Calculated properties

Calculations on the cubic Co3Ge4Si3 (1 1 1) surface [Im-3m, cubic] (spin polarization neglected) with DFT-r2SCAN yield a work function φ of 4.5 eV.